Calculated properties

NbReSi [P-62m] by r²SCAN => average Bader charge of Nb 1.21 e, average Bader charge of Re -0.79 e, average Bader charge of Si -0.42 e
LiCdPO4 [Pna21] by r²SCAN => average Bader charge of Li 0.91 e, average Bader charge of Cd 1.43 e, average Bader charge of P 3.85 e, average Bader charge of O -1.55 e
K<sub>2</sub>Li<sub>2</sub>HfS<sub>4</sub> [C2/m] by r²SCAN => average Bader charge of K 0.82 e, average Bader charge of Li 0.87 e, average Bader charge of Hf 2.28 e, average Bader charge of S -1.41 e
ZrNi<sub>3</sub>P<sub>2</sub> [C2/m] by r²SCAN => average Bader charge of Zr 1.74 e, average Bader charge of Ni -0.03 e, average Bader charge of P -0.83 e
YBi2O4At [P4/mmm] by r²SCAN => average Bader charge of Y 2.29 e, average Bader charge of Bi 1.79 e, average Bader charge of O -1.32 e, average Bader charge of At -0.58 e
orthorhombic Ba(H<sub>2</sub>PO<sub>4</sub>)<sub>2</sub> by r²SCAN => average Bader charge of Ba 1.73 e, average Bader charge of H 0.67 e, average Bader charge of P 3.87 e, average Bader charge of O -1.52 e
Cs2CaPuBr6 [Fm-3m] by r2SCAN+U => average Bader charge of Cs 0.89 e, average Bader charge of Ca 1.55 e, average Bader charge of Pu 1.50 e, average Bader charge of Br -0.81 e
ZrPtCuZn [F-43m] by r²SCAN => average Bader charge of Zr 1.73 e, average Bader charge of Pt -1.59 e, average Bader charge of Cu -0.36 e, average Bader charge of Zn 0.23 e
CuCrTiS4 [Imma] by r²SCAN => average Bader charge of Cu 0.62 e, average Bader charge of Cr 1.40 e, average Bader charge of Ti 1.86 e, average Bader charge of S -0.97 e
Mn<sub>3</sub>Al<sub>2</sub>Ge [Cmmm] by r²SCAN => average Bader charge of Mn -0.11 e, average Bader charge of Al 0.74 e, average Bader charge of Ge -1.16 e
Ta<sub>5</sub>Si<sub>3</sub>B [P6<sub>3</sub>/mcm] by r²SCAN => average Bader charge of Ta 1.03 e, average Bader charge of Si -1.24 e, average Bader charge of B -1.45 e
AgCuSe<sub>3</sub> [C2/c] by r²SCAN => average Bader charge of Ag 0.40 e, average Bader charge of Cu 0.44 e, average Bader charge of Se -0.28 e
Sc<sub>4</sub>Rh<sub>7</sub>Sn<sub>6</sub> [Im-3m] by r²SCAN => average Bader charge of Sc 1.63 e, average Bader charge of Rh -0.97 e, average Bader charge of Sn 0.05 e
Ca<sub>2</sub>Co<sub>2</sub>Ge<sub>2</sub>C [C2/m] by r²SCAN => average Bader charge of Ca 1.39 e, average Bader charge of Co -0.14 e, average Bader charge of Ge -0.69 e, average Bader charge of C -1.14 e
MgGa2TiO6 [R3] by r²SCAN => average Bader charge of Mg 1.76 e, average Bader charge of Ga 2.00 e, average Bader charge of Ti 2.35 e, average Bader charge of O -1.35 e
CuAgAu2 [Pmm2] by r²SCAN => average Bader charge of Cu 0.34 e, average Bader charge of Ag 0.21 e, average Bader charge of Au -0.28 e
BaCaVO(PO<sub>4</sub>)<sub>2</sub> [P2<sub>1</sub>/c] by r2SCAN+U => average Bader charge of Ba 1.73 e, average Bader charge of Ca 1.65 e, average Bader charge of V 2.18 e, average Bader charge of P 3.86 e, average Bader charge of O -1.48 e
Y3ScAl4 [P4/mmm] by r²SCAN => average Bader charge of Y 1.33 e, average Bader charge of Sc 1.30 e, average Bader charge of Al -1.32 e
SnF4 [I4/mmm] by r2SCAN+rVV10 => average Bader charge of Sn 2.88 e, average Bader charge of F -0.72 e
BaMgAu<sub>2</sub>Al [I-4m2] by r²SCAN => average Bader charge of Ba 1.30 e, average Bader charge of Mg 1.51 e, average Bader charge of Au -2.03 e, average Bader charge of Al 1.26 e
Cs<sub>2</sub>AgTaS<sub>4</sub> [Fddd] by r2SCAN+rVV10 => average Bader charge of Cs 0.83 e, average Bader charge of Ag 0.33 e, average Bader charge of Ta 2.01 e, average Bader charge of S -1.00 e
SrCa<sub>3</sub>Rh<sub>8</sub> [R3m] by r²SCAN => average Bader charge of Sr 1.27 e, average Bader charge of Ca 1.34 e, average Bader charge of Rh -0.66 e
TiZnInGa [Pmmm] by r²SCAN => average Bader charge of Ti 1.15 e, average Bader charge of Zn -0.31 e, average Bader charge of In -0.29 e, average Bader charge of Ga -0.55 e
Y<sub>3</sub>NiN [Cmcm] by r²SCAN => average Bader charge of Y 1.41 e, average Bader charge of Ni -2.20 e, average Bader charge of N -2.02 e